Computed values

At the r2SCAN level, a substitutional beryllium impurity at the gallium site paired with a substitutional silicon impurity at the gallium site in zinc-blende gallium arsenide (#216) (in the q = 0 charge state) (remark: such values missed their lab check; one k-point can split like atoms by about 0.3 eV) shows an initial-state As 3d core-level shift ΔE_B with respect to the perfect crystal for the atom at 1.3 Å from the defect centre of 0.12 eV, a ΔE_B(As 3d) relative to the perfect crystal (initial state, mean of 2 atoms 3.0 Å from the defect centre) of -0.29 eV, a ΔE_B(As 3d) relative to the perfect crystal (initial state, mean of 2 atoms 3.1 Å from the defect centre) of 0.35 eV, an initial-state As 3d core-level shift ΔE_B with respect to the perfect crystal for the atom at 4.1 Å from the defect centre of -0.30 eV and an initial-state As 3d core-level shift ΔE_B with respect to the perfect crystal for the atom at 4.2 Å from the defect centre of 0.39 eV.